crystal & system & method & remark & log10 of an upper bound on the rate constant in cm³ molecule⁻¹ s⁻¹ (100 °C, high-pressure limit) & log10 of an upper bound on the rate constant in cm³ molecule⁻¹ s⁻¹ (200 °C, high-pressure limit) & log10 of an upper bound on the rate constant in cm³ molecule⁻¹ s⁻¹ (300 °C, high-pressure limit) & log10 of an upper bound on the rate constant in cm³ molecule⁻¹ s⁻¹ (400 °C, high-pressure limit) \\
\hline
gas-phase protolysis Ni(tmeda)Cl2 + HN(CH3)2 → Ni(N(CH3)2)(tmeda)Cl + HCl & tmeda: tetramethylethylenediamine & collision-limit rate theory on PBE0-D3(BJ)//ωB97X-D3(BJ) & the same calculation in ωB97M-V missed its lab check on rates; no saddle was found, and the real rate may be far lower & -31.4 & -27.0 & -24.1 & -22.0 \\
protonolysis reaction Zr(NH$_2$)$_2$F$_2$(g) + NH$_3$(g) → Zr(NH$_2$)$_3$F(g) + HF(g) & - & collision-limit rate theory on ωB97M-V//ωB97X-D3(BJ) & this method missed its lab check on rates; no saddle was found, and the real rate may be far lower & -26.0 & -22.4 & -20.1 & -18.5 \\